Simulation summary

Nb2GeAs3 (space group P-4m2) by PET-MAD-S 1.6 (machine-learned potential) -> bulk elastic modulus 112 GPa
ordered Pd2Ge0.5Si0.5 (space group P4/mmm) by PET-OMat-S (machine-learned potential) -> bulk elastic modulus 140 GPa
Sr2CdGeN (space group P21/m), keeping the Sr2ZnGeN lattice by PET-OMat-S (machine-learned potential) -> bulk elastic modulus 58 GPa
Ag7Pb (space group Fm-3m) by DFT (PBEsol) -> bulk elastic modulus 102 GPa
Mo5W4Al (space group P4/mmm), on the lattice of Ta5W4Al by r2SCAN meta-GGA -> bulk elastic modulus 191 GPa
UFe4C4 (space group I4/m) by r2SCAN meta-GGA (remark: doubtful: the cell is unstable against strain in DFT) -> bulk elastic modulus 203 GPa
AlAg3 (space group Pm-3m) by r2SCAN meta-GGA -> bulk elastic modulus 110 GPa
Rh4Zn3As (space group I4/mmm) by DFT (PBEsol) -> bulk elastic modulus 205 GPa
K2BaPtO4 (space group I-4m2) by SevenNet-0 (machine-learned potential) -> bulk elastic modulus 55 GPa
Cs2SiH6 (space group Fm-3m) by GAM -> bulk elastic modulus 16 GPa
NbRu5RhAl5 (space group I-4m2) by SevenNet-l3i5 (machine-learned potential) -> bulk elastic modulus 207 GPa
YPd2Sn2 (space group P4/nmm) by r2SCAN meta-GGA -> bulk elastic modulus 99 GPa
SrLi6Zn4 (space group P-6m2) by r2SCAN meta-GGA -> bulk elastic modulus 27 GPa
LiCoF4 (space group Cmmm) by CHGNet 0.3.0 (machine-learned potential) (remark: not the ground state) -> bulk elastic modulus 32 GPa
PtRh4 (space group I4/m) by HSE06 hybrid DFT -> bulk elastic modulus 290 GPa
Pt2Ag3 (space group I4/mmm) by SevenNet-0 (machine-learned potential) -> bulk elastic modulus 138 GPa